First-principles data

r²SCAN gives Na2HPO4 in P21/c an electron Frohlich coupling of 3.31, an electron polaron binding of 203 meV, an electron polaron mass of 1.0 m_e and a mean longitudinal polar phonon of 59 meV.
r²SCAN + SOC gives holes in C3H4LiN7O in P-1 a Seebeck coefficient at 300 K (doping 1e+18 per cm³) of 734 μV/K, a Seebeck coefficient at 300 K (doping 1e+19 per cm³) of 536 μV/K, a Seebeck coefficient at 300 K (doping 1e+20 per cm³) of 336 μV/K and a Seebeck coefficient at 300 K (doping 1e+21 per cm³) of 130 μV/K.